Calculations on hexagonal Co2Sn3 (P6_3/mmc, hexagonal) with v2-sregTM yield a DOS near EF (about ±0.2 eV) of 0.714 states/eV per atom. Calculations on SeO2Cl2 (Fdd2) (at 2 GPa) with GLLB-SC (remark: doubtful) yield a direction-averaged hole mass mh (harmonic mean) of 3.256 m0. Calculations on trigonal SrEu2Al6Ge6 (P-31m, trigonal) with PET-OMat-S (machine-learned potential) yield a cell volume per atom of 22.8 Å³ per atom. With PBEsol, we obtain for Ru2TaVO8 (Imm2) (-1.2% biaxial strain in the (010) plane) a DOS near EF (about ±0.4 eV) of 0.411 states/eV per atom, an energy difference ΔE with respect to the unstrained lattice of 5.891 meV/atom and a mean in-plane stress (negative in compression) of -7.819 GPa. With HSE06, we obtain for rhombohedral AgAl4 (R-3m, rhombohedral) (-2.4% uniaxial strain parallel to [1-100]) a computed electronic band gap of 0.00 eV. With PBEsol, we obtain for monoclinic CsCdTlP2 (C2/m, monoclinic) a formation energy from the elements of -0.13 eV per atom. Calculations on trigonal CrGa2S4 (P-3m1, trigonal) with rVV10 yield a formation energy from the elements of -0.72 eV per atom. Calculations on rhombohedral ScRh4In3 (R-3m, rhombohedral) with HSE06 yield a B0 of 169 GPa. Calculations on hexagonal Mn2Ni3Ge (P6_3/mmc, hexagonal) with r2SCAN yield an isotropic aggregate VS of 3.106 km s⁻¹ and a θD^el of 444.3 K. With r2SCAN+rVV10, we obtain for trigonal CTe2 (P-3m1, trigonal) a DOS near EF (about ±0.2 eV) of 0.597 states/eV per atom, a ⟨vF⟩ of 7.059 10⁵ m/s and a relative total energy (Ibam phase taken as zero) of 252.8 meV/atom. With PBEsol, we obtain for rhombohedral ordered Sc2Cd0.5Zn0.5Cu (R-3m, rhombohedral) (+0.75% (0001) biaxial strain) a computed electronic band gap of 0.00 eV. Calculations on rhombohedral ordered LuTe0.5S0.5 (R-3m, rhombohedral) with PET-OMat-S (machine-learned potential) yield a cell volume per atom of 23.4 Å³ per atom. With PET-OMAD-S (machine-learned potential), we obtain for trigonal ordered Cd0.5Mg0.5S0.25Se0.75 (P3m1, trigonal) a VRH shear modulus G of 13.61 GPa, a modulus of elasticity (Hill average) of 37.47 GPa, an elastic stiffness c11 of 70.40 GPa, an elastic stiffness c12 of 45.14 GPa, an elastic stiffness c13 of 37.06 GPa and an elastic stiffness c33 of 76.65 GPa. With PBEsol, we obtain for monoclinic Fe4Zr5Si3 (C2, monoclinic) a mass per unit volume of 6.021 g cm⁻³, a mean distance to the closest neighbouring atom of 2.326 Å, a lattice parameter a of 10.09 Å, a lattice parameter b of 8.760 Å, a cell length c of 5.434 Å and a β angle of the conventional unit cell of 118.7 °. Calculations on trigonal ordered Cd0.125Mg0.875S0.75Se0.25 (P3m1, trigonal) (+1% (0001) biaxial strain) with SevenNet-0 (machine-learned potential) yield a cell volume per atom of 24.7 Å³ per atom. With PBEsol, we obtain for monoclinic Zr4NiPdGe2Si2 (Cm, monoclinic) a formation energy from the elements of -0.96 eV per atom. Calculations on orthorhombic Ta2Ni3PdAu2 (Ibam, orthorhombic) (ordering with Ibam symmetry, 50% of pairs unlike) with LDA (remark: doubtful: it includes the strain energy of another functional's geometry) yield a relative energy vs. C222 ordering of -7.497 meV/atom. With r2SCAN, we obtain for tetragonal Ca2MgAg4Al3 (P-4m2, tetragonal) a mass per unit volume of 4.798 g cm⁻³, a mean distance to the closest neighbouring atom of 2.749 Å, a lattice parameter a of 4.408 Å, a cell length c of 10.99 Å and an average distance from the Al site to the atoms in its nearest-neighbour shell of 2.624 Å. With SevenNet-l3i5 (machine-learned potential), we obtain for ZrCo2Si3 (I4/mmm) a cell volume per atom of 14.0 Å³ per atom. Calculations on tetragonal Na3Ga (P4/mmm, tetragonal) with PBEsol yield a formation energy from the elements of 0.06 eV per atom. With MS0, we obtain for trigonal NbW2MoSe8 (P3m1, trigonal) a DOS near EF (about ±0.4 eV) of 0.232 states/eV per atom. Calculations on zincblende MgSe with PET-MAD-S 1.6 (machine-learned potential) yield a cell volume per atom of 26.4 Å³ per atom. With SOGGA11, we obtain for keatite (SiO2) (P4_32_12, tetragonal) (remark: doubtful) a direction-averaged hole mass mh (harmonic mean) of 3.335 m0. Calculations on hexagonal Zr3PtNiMnAl3 (P-6, hexagonal) with PBEsol yield a lowest optical-branch frequency at the BZ center (negative for an imaginary mode) of 114.2 cm⁻¹.